Calculated properties

atomic N adsorbed on Ru(0001), with a quarter layer of O in hcp hollows (2×2), coverage of 0.99 nm⁻² | vdW-DF2 | shortest bond from adsorbate N to surface Ru: 1.91 Å